First-principles data

Formula	System	Theory	Remark	Internuclear distance of the oxygen-hydrogen bond [Å]	Length of the shortest oxygen–hafnium bond [Å]	Longest O–Hf bond [Å]
bare monoclinic HfO2(-111)	surface O atom (bonded to H and 2 Hf; 0.1 Å above the adsorbate-free surface's top heavy atom) beside reacted H2O2 (split into HO2 (on Hf) and H (on O)), coverage 0.76 per nm²	r²SCAN+rVV10	other products may be lower	0.96	2.15	2.17